Computed values

LAK on r2SCAN geometries gives a Zn atom (bonded to 5 O; 3.68 Å from the defect) at an O vacancy holding one H (charge +1; as H on metal; the missing O was bonded to 3 In and 1 Zn; nearest metals In at 2.1 Å, In at 2.3 Å, In at 2.4 Å, Zn at 2.4 Å and Zn at 3.0 Å) in InGaZnO4 in the amorphous phase (remark: such values missed their lab check; a learned potential made the glass) a zinc-67 quadrupolar coupling C_Q of 31.3 MHz. HSE06 on r2SCAN geometries gives a Zn atom (bonded to 4 O; 3.52 Å from the defect) at interstitial H (charge -1; as H on metal; nearest metals Zn at 1.7 Å, Zn at 2.0 Å, Zn at 2.2 Å, Zn at 3.0 Å and Ga at 3.2 Å) in amorphous GaZnO_x (Ga/Zn = 1/5) (remark: such values missed their lab check; a learned potential made the glass; usually not the lowest form at this charge) a zinc-67 quadrupolar coupling C_Q of -11.9 MHz. LAK on r2SCAN geometries predicts that a Zn atom (bonded to 4 O; 3.39 Å from the defect) at interstitial H (charge +1; as a hydroxyl; nearest metals Zn at 2.5 Å, Zn at 2.5 Å, Zn at 2.6 Å, Zn at 2.7 Å and Zn at 2.8 Å) in amorphous In-Zn oxide (In:Zn = 1:5) (remark: such values missed their lab check; a learned potential made the glass; includes a lasting rearrangement of the glass) has a zinc-67 quadrupolar coupling C_Q of -16.5 MHz. r²SCAN gives a Zn atom (bonded to 4 O; to 3 O without the defect; 2.63 Å from the defect) at interstitial H (charge -1; as a hydroxyl; nearest metals Zn at 2.5 Å, Zn at 2.6 Å, Zn at 2.7 Å, Ga at 2.8 Å and Ga at 2.8 Å) in amorphous In-Ga-Zn oxide (In:Ga:Zn = 1:3:6) (remark: such values missed their lab check; a learned potential made the glass; metals trap two of the electrons, and in HSE06 such forms are almost never as stable as charge +1) a zinc-67 quadrupolar coupling C_Q of 28.0 MHz and an asymmetry parameter of the nuclear quadrupole interaction of 0.44. r²SCAN gives a Zn atom (bonded to 4 O; 3.86 Å from the defect) at interstitial H (charge +1; as a hydroxyl; nearest metals Ga at 2.5 Å, Zn at 2.5 Å, Zn at 2.5 Å, Zn at 2.6 Å and Zn at 2.9 Å) in amorphous In-Ga-Zn oxide (In:Ga:Zn = 1:1:4) (remark: such values missed their lab check; a learned potential made the glass) a zinc-67 quadrupolar coupling C_Q of 16.2 MHz and an asymmetry parameter of the nuclear quadrupole interaction of 0.49. r²SCAN predicts that a Zn atom (bonded to 3 O; to 4 O without the defect; 2.43 Å from the defect) at an O vacancy (charge 0; the missing O was bonded to 1 In and 3 Zn; nearest metals In at 1.6 Å, Zn at 1.8 Å, Zn at 2.3 Å, Zn at 2.4 Å and Ga at 3.6 Å) in amorphous In-Ga-Zn oxide (In:Ga:Zn = 1:1:2) (remark: such values missed their lab check; a learned potential made the glass) has a zinc-67 quadrupolar coupling C_Q of 46.3 MHz and an asymmetry parameter of the nuclear quadrupole interaction of 0.50. HSE06 on r2SCAN geometries gives a Zn atom (bonded to 4 O; 2.46 Å from the defect) at interstitial H (charge -1; as H on metal; nearest metals Zn at 1.6 Å, Zn at 1.8 Å, Zn at 1.8 Å, Zn at 2.5 Å and Zn at 3.3 Å) in amorphous InZnO_x (In/Zn = 1/3) (remark: such values missed their lab check; a learned potential made the glass; usually not the lowest form at this charge) a zinc-67 quadrupolar coupling C_Q of -12.5 MHz. r²SCAN gives a Zn atom (bonded to 4 O at 1.96 to 2.02 Å) in a-InGaZnO (In:Ga:Zn = 1:3:2) (defect-free, melt-quenched sample 2) (remark: such values missed their lab check; a learned potential made the glass) a zinc-67 quadrupolar coupling C_Q of 13.1 MHz and an asymmetry parameter of the nuclear quadrupole interaction of 0.76.